DFT results

| crystal | symmetry | functional | cell volume per atom [Å^3/atom] |
|---|---|---|---|
| Co$_{5}$ZrSi$_{3}$ | P6$_{3}$/m | DFT-r2SCAN | 12.0 |
| PuAg$_{2}$Cl$_{6}$ | P2$_{1}$/c | r²SCAN+rVV10 | 25.6 |
| YCoNi2 | R-3m | DFT-r2SCAN | 14.3 |
| Bi$_{4}$In$_{3}$Mg$_{2}$ | C2/m | r²SCAN+rVV10 | 28.7 |
| RuLaSiN | P4/nmm | DFT-r2SCAN | 16.6 |
| Fe$_{2}$SbI$_{8}$ | Cm | r²SCAN+U+rVV10 | 39.9 |
| Ir3AuBi8 | R-3 | r²SCAN+rVV10 | 25.3 |
| Pd$_{4}$RhCo | C2/m | DFT-r2SCAN | 14.3 |
| PdFeBa$_{2}$O$_{6}$ | Fm-3m | r²SCAN+U | 12.9 |
| Ga$_{5}$NaI$_{6}$ | C2/m | r²SCAN+rVV10 | 34.2 |
| Ag$_{6}$OF$_{4}$ | Cc | DFT-r2SCAN | 15.3 |
| IrZnCu$_{2}$O$_{6}$ | P1 | r²SCAN+U | 10.7 |